Crystal; Symmetry; Theory; Electron effective mass [m_e]
AcLiCs₂Cl₆; #225; r2SCAN+rVV10; 0.89
MgRb₃H₅; #140; r2SCAN meta-GGA; 0.81
Al₃PmSrO₇; #35; r2SCAN meta-GGA; 0.49
PaLi₂Br₆; #163; r2SCAN+rVV10; 21.00
Tb₄Na₅Si₄O₁₆F; #82; r2SCAN meta-GGA; 0.52
RuZn₂Na₃O₆; #12; r2SCAN meta-GGA; 3.30
Mg2CrWO6; P1; r2SCAN+U; 3.40
Cd₂CaK₂S₄; #12; r2SCAN+rVV10; 0.32
Sr4EuCl10; I4/mmm; r2SCAN+rVV10; 0.96
LaEuGe2O7; C2; r2SCAN meta-GGA; 15.00
MgCaBaSb₂; #36; r2SCAN+rVV10; 0.32
C₃H₅N₂NaO₄S; #14; r2SCAN+rVV10; 10.00